DFT results

Fe₂CrCSn in P4/mmm, No. 123
functional: DFT (r2SCAN)
magnetic moment: 1.28 μ_B/atom

NbV2O6 in P42/mnm, on the lattice of NbMo2O6
functional: DFT-PBEsol
magnetic moment: 0.32 μ_B/atom